DFT results

Formula & Space group & Case & Theory & S (600 K, doping 1e+18 cm⁻³) [μV K⁻¹] & S (600 K, doping 1e+19 cm⁻³) [μV K⁻¹] & S (600 K, doping 1e+20 cm⁻³) [μV K⁻¹] & S (600 K, doping 1e+21 cm⁻³) [μV K⁻¹] \\
\hline
Sr2AgO2F & R-3m & electrons & r²SCAN with spin–orbit coupling & -561 & -364 & -180 & -62 \\
LiBa$_{2}$ReN$_{4}$ & P2$_{1}$/m & n-type carriers & HSE06 with spin–orbit coupling & -568 & -371 & -182 & -45 \\